| compound | space group | method | resistivity times mean free path along worst axis [×10⁻¹⁶ Ω m²] |
|---|---|---|---|
| Mg₈NiIr₂ | No. 12 | DFT (r2SCAN) | 15.6 |